Computed values

Cs5RbAu2Br4 [C2] was studied in HISS+SOC (remark: doubtful: it includes the strain energy of another functional's geometry), where its ΔH_mix relative to Rb₃AuBr₂ (Immm) and Cs₃AuBr₂ (Immm) equals 1.855 meV atom⁻¹.
ordered Cs₁.₅Rb₁.₅AuBr₂ [C2/m] was studied in HISS+SOC (remark: doubtful: it includes the strain energy of another functional's geometry), where its ΔH_mix relative to Rb₃AuBr₂ (Immm) and Cs₃AuBr₂ (Immm) equals 4.078 meV atom⁻¹.